| Crystal | Space group | Theory | Magnetic moment [μB per atom] |
|---|---|---|---|
| CoAs2O6 | P-31m | r²SCAN+U | 0.00 |
| LaBr | P63/mmc | r²SCAN+rVV10 | 0.00 |
| ZrRb2O3 | Cmc21 | DFT (r2SCAN) | 0.00 |
| In2MgSe2S2 | R-3m | r²SCAN+rVV10 | 0.00 |
| FeAs2P2 | C2221 | DFT-PBE | 0.00 |
| Cs2Na3C2N7 | Fmmm | DFT (r2SCAN) | 0.00 |
| CaB2O2S2 | R-3 | DFT (r2SCAN) | 0.00 |
| ZnSi5P4 | I4/m | DFT-PBEsol | 0.00 |
| Mg2SbI | R-3m | r²SCAN+rVV10 | 0.00 |
| K5Na5Ga2O8 | Pmc21 | DFT (r2SCAN) | 0.00 |
| NaIn(SeO3)2 | Pnma | DFT (r2SCAN) | 0.00 |
| Pb2Si3O8 | I-43m | DFT (r2SCAN) | 0.00 |
| Ag4SrSb2 | R-3m | vdW-DF-cx | 0.00 |
| InSb3Te2 | P-3m1 | r²SCAN+rVV10 | 0.00 |
| B1 AgCl | - | r²SCAN+rVV10 | 0.00 |
| Ir2Ca2Ge | C2/m | DFT (r2SCAN) | 0.00 |